Q: What does HSE06 give for Ga3 O7 P1 (R3m, no. 160) (remark: or more)?
A: The smallest HSE06 direct gap between the first and second conduction bands near the band edge is 3 eV.